Calculations on In3PAs2 (Imm2) (+1.6% biaxial strain in the (001) plane) with PET-OMAD-S+D3(BJ) (machine-learned potential) yield an E$_{strain}$ of 3.050 meV/atom and an average of the two in-plane principal stresses (tension taken as positive) of 1.135 GPa.

With PBEsol, we obtain for rhombohedral Pb$_{4}$GeS$_{2}$Se$_{3}$ (R$\bar{3}$m, No. 166) ((11$\bar{2}$0)-plane biaxial strain: -0.5%) an E$_{strain}$ of 0.457 meV/atom and an average of the two in-plane principal stresses (tension taken as positive) of -0.570 GPa.

With SCAN+rVV10, we obtain for rhombohedral lithium azide (R$\bar{3}$m, No. 166) (shear strain of +1.12% between the [0001] and [1$\bar{1}$00] directions) an E$_{strain}$ of -0.131 meV/atom and a τ$_{shear}$ of -0.301 GPa.

Calculations on Ba6Sr5CaMg4 (C2/m) (+1% biaxial strain in the (010) plane) with PBEsol (remark: doubtful) yield an E$_{strain}$ of 0.679 meV/atom.

Calculations on trigonal Hg$_{2}$ZnSb$_{2}$ (P3m1, No. 156) ((0001)-plane biaxial strain: -0.5%) with PET-OMAD-S (machine-learned potential) yield an E$_{strain}$ of 0.245 meV/atom and an average of the two in-plane principal stresses (tension taken as positive) of -0.313 GPa.

Calculations on A15 niobium-tin (Pm$\bar{3}$n, No. 223) (-3% equibiaxial strain in (110), other strain components zero) with PBEsol yield an E$_{strain}$ of 40.79 meV/atom and an average of the two in-plane principal stresses (tension taken as positive) of -13.50 GPa.

Calculations on velikite (Cu$_{2}$HgSnS$_{4}$) (-4.5% [100] uniaxial strain) with GAM yield an E$_{strain}$ of 5.836 meV/atom and a σ (uniaxial, tension positive) of -1.707 GPa.

Calculations on MgFePd6 (P4/mmm) (+1% biaxial strain in the (001) plane) with PET-OMat-S (machine-learned potential) yield an E$_{strain}$ of 1.063 meV/atom and an average of the two in-plane principal stresses (tension taken as positive) of 1.101 GPa.

Calculations on dolomite CaMgC2O6 (R-3) (+1.6% uniaxial strain along [11-20], other dimensions held) with PBEsol yield an E$_{strain}$ of 1.657 meV/atom and a σ (uniaxial, tension positive) of 3.085 GPa.

Calculations on monoclinic Ag$_{4}$Au$_{5}$Zn (P2/m, No. 10) (+1% [100] uniaxial strain) with PET-MAD-S 1.6 (machine-learned potential) yield an E$_{strain}$ of 0.285 meV/atom and a σ (uniaxial, tension positive) of 0.519 GPa.

With PET-MAD-S 1.6 (machine-learned potential), we obtain for monoclinic HfTi$_{2}$Zn$_{2}$Al$_{2}$ (C2/m, No. 12) ((001)-plane biaxial strain: +2.25%) an E$_{strain}$ of 10.02 meV/atom and an average of the two in-plane principal stresses (tension taken as positive) of 4.352 GPa.

Calculations on trigonal Pd$_{2}$In$_{3}$ (P$\bar{3}$m1, No. 164) ((0001)-plane biaxial strain: -1.2%) with CHGNet 0.3.0 (machine-learned potential) yield an E$_{strain}$ of 0.747 meV/atom and an average of the two in-plane principal stresses (tension taken as positive) of -0.513 GPa.